First-principles data

Calculations on Al₂InP₂N (I4̄m2, no. 119) with DFT (LDA) yield a transverse speed of sound in a polycrystal of 3.483 km/s and an elastic Debye temperature of 447.5 K.